CuNO3 (Cc) by r2SCAN+U+rVV10 → bulk modulus 33 GPa
(010) Cs2Mn2ZnAlAs4 surface (C222) by r²SCAN → surface energy 0.3 J/m²
GdSc3S6 (P21/m) by r²SCAN → formation energy -2.2 eV per atom
Ca3Ga3SbSi2O14 (P321) by r²SCAN → density 4.27 g/cm³, energy above competing phases -8 meV/atom, cohesive energy 5.55 eV/atom